First-principles data

rutile SnO2 (P42/mnm), Co on Sn's site, charge -1, spin 2, about D2h symmetry, nucleus: Sn with 6 O at 2.04 to 2.09 Å, 3.15 Å from the atom with the most spin, mean of 2 alike by r²SCAN on HSE06 geometries (remark: the isotropic part lacks core polarization) -> Fermi contact term of the ¹¹⁹Sn hyperfine interaction 55.5 MHz, anisotropic ¹¹⁹Sn hyperfine coupling constant b (A∥ = a + 2b) 0.53 MHz